DFT results

- the gas-phase ion-pair formation e⁻ + RuCp(allyl) → RuCp⁺ + allyl⁻ + e⁻: ωB97M-V//ωB97X-D3(BJ) (remark: not checked against measurements) thermochemical threshold energy at 0 K 9.04 eV
- a-InGaO (In:Ga = 1:5), Ga atom (bonded to 5 O at 1.91 to 2.03 Å), melt-quench model no. 1, without defects: HSE06 on r²SCAN geometries (remark: such values missed their lab check; a learned potential made the glass) quadrupole coupling C_Q of ⁷¹Ga 10.2 MHz
- antimonselite (Sb2Se3), Y atom occupying a Sb lattice site, at the 4c position, 6 × Se at ⟨d⟩ = 2.95 Å, Δμ = 0 for every species exchanged, relative to its elemental phase: hybrid DFT (HSE06) (remark: a hybrid suits this metal reservoir poorly; not checked against measurements) formation energy with Fermi level in mid gap -4.46 eV, most stable charge with Fermi level in mid gap 0.00 e, formation energy with Fermi level at valence band top (charge +2) -5.10 eV, formation energy with Fermi level at valence band top (charge 0) -4.46 eV, formation energy with Fermi level at valence band top (charge -2) -1.75 eV
- gas-phase dissociation SiHMeCl2 → SiMeCl2 + H: r²SCAN-D4//ωB97X-D3(BJ) (remark: not checked against measurements) bond dissociation energy at 0 K 3.71 eV
- Pt2Si (I4/mmm), randomly placed Pt atoms on Si sites, 6.1 per 100 lattice sites, or 18% of the Si sites, atoms at rest, averaged over directions: LDA + Kubo-Greenwood on PBEsol geometries (remark: not checked against measurements; spin-orbit coupling, which is left out, would probably raise it; even the perfect host changes shape in PBEsol, so it may not keep this structure; a cell changed shape, which a film might not allow) residual resistivity 112 μΩ cm, residual resistivity per defect concentration 18 μΩ cm per % of sites
- Ir(111), with a quarter layer of O in fcc hollows (2×2), Si atom (in SiH2; bonded to 2 H, and to O and Ir of the surface) of reacted SiH4 (split into SiH2 (on Ir and O) and 2 × H (on Ir)), coverage 0.98 per nm²: RPBE ΔSCF on r²SCAN+rVV10 geometries (remark: not checked against measurements; other products may be lower) core-level Si 2p3/2 binding-energy shift (relative to Si bonded to 4 H in gaseous SiH4, after adding the adsorbate-free surface's work function) -1.56 eV
- monoclinic HfO2(-111) hydroxylated to 2.3 bridged and 2.3 terminal OH groups/nm², C atom (in C7H11HfN; bonded to 3 H and N; one of 2 alike) of the adsorbed product of the step O-H* + O-Hf(C5H5)(NMe2)2* → (O)2Hf(C5H5)(NMe2)* + HNMe2 (earlier: HfCp(NMe2)3 binds at O-H and loses NMe2 as HNMe2), at a coverage of 0.76/nm²: HSE06 ΔSCF on r²SCAN+rVV10 geometries (remark: not checked against measurements; the product may have lower forms) core-level C 1s binding-energy shift (relative to C bonded to 3 H and N in gaseous HfCp(NMe2)3) -0.36 eV
- amorphous MoO3 with 4.1 OH per nm² (a model of molybdenum's native oxide), reaction Hacac → acac* + H* (by O-H scission; Hacac = acetylacetone (enol)), 1.46 nm² cell: rev-vdW-DF2//r²SCAN+rVV10 (remark: not checked against measurements; one patch of a glass that a learned potential made; the product is barely a minimum) reaction energy (from the separated reactants to the adsorbed products) -0.44 eV
- amorphous Al2O3 surface bearing 7.2 OH groups per nm², reaction [CH3S]* + MoCl5 → Cl* + [CH3S]MoCl4 at a full inhibitor layer of methanethiol (bound by MeSH + OH* → CH3S* + H2O; 4.5 per nm²), less one molecule per cell,, 1.11 nm² surface unit cell, gas-phase pressure of 10 Pa: transition-state theory on r²SCAN+rVV10 (remark: not checked against measurements; an unconfirmed saddle; one patch of a glass that a learned potential made; the slab has a lower form; with estimated vibrations) log10 of the net rate per site in s⁻¹, ignoring competing reactions (250 °C) 4.1, log10 of the net rate per site in s⁻¹, ignoring competing reactions (400 °C) 4.1, log10 of the net rate per site in s⁻¹, ignoring competing reactions (550 °C) 4.0
- amorphous mixed oxide of indium, gallium and zinc in the atomic proportions 1:2:1, Zn atom (neighbours O at 1.87, 1.87 and 2.04 Å; nearest metal Ga at 3.18 Å; 2.24 Å from the defect) at an O vacancy (charge +2; the missing O was bonded to 1 Ga and 3 Zn; nearest metals Zn at 2.2 Å, Zn at 2.4 Å, Ga at 2.7 Å, Zn at 2.9 Å and In at 3.5 Å): LAK on r²SCAN geometries (remark: such values missed their lab check; a learned potential made the glass) quadrupole coupling C_Q of ⁶⁷Zn 46.9 MHz, field-gradient asymmetry η 0.76
- SiO2/Si(111), Si dangling bond (backed by three Si, a centre of the Pb family) near the interface, 0.9 Å deep in Si, measured from interface 2: hybrid DFT (HSE06) (remark: one site in one model) net spin moment (charge state 0) 1 μB, length of the Si atom's shortest bond, to Si (charge state 0) 2.329 Å, intrinsic atomic orbital (IAO) charge of the Si atom (charge state 0) -0.01 e, largest Hirshfeld spin of one atom, on Si (charge state 0) 0.58 μB
- interstitial K in amorphous GeO2, charge state q = +1, arithmetic mean over cells: PBEsol on r²SCAN geometries (remark: not checked against measurements; a learned potential made the glass) barrier to migrate 10 Å from its lowest site 0.49 eV
- surface reaction MoBr4(ads) + SiH3(ads) → MoBr3(ads) + SiH3Br(ads) on Si-terminated tetragonal MoSi2(112): harmonic transition-state theory on rev-vdW-DF2 (remark: this method missed its lab check on barriers; only an estimate, as no saddle converged) log10 of the forward rate constant in s⁻¹ (200 °C, per site at unit coverages) 7.2, log10 of the forward rate constant in s⁻¹ (300 °C, per site at unit coverages) 7.9, log10 of the forward rate constant in s⁻¹ (400 °C, per site at unit coverages) 8.3, log10 of the backward rate constant in s⁻¹ (300 °C, per site at unit coverages) 0.9
- post-reactive complex for SiCl4 + AlI3 → SiCl3I + AlClI2 (ligand exchange, gas phase), calculated as a singlet: PW6B95-D3(BJ)//ωB97X-D3(BJ) (remark: not checked against measurements) enthalpy at 298 K relative to the separated reactants -26.3 kJ/mol
- an isolated pair of neutral O and Pd atoms, lowest electronic state found, classical scattering by the repulsive part of the potential, by centre-of-mass energy: scalar-relativistic ωB97M-V (remark: not checked against measurements) momentum-transfer cross section (at 100 eV) 2.63 Å², momentum-transfer cross section (at 300 eV) 1.59 Å², momentum-transfer cross section (at 1000 eV) 0.827 Å², momentum-transfer cross section (at 3000 eV) 0.379 Å²
- reaction Mo((CH3)3CN)2(N(CH3)2)2* + H* → Mo((CH3)3CN)2(N(CH3)2)* + HN(CH3)2* on Si-terminated Mo3Si(110): optB88-vdW//rev-vdW-DF2 (remark: this method puts whole depositions too far uphill) reaction energy (each species adsorbed separately) -0.99 eV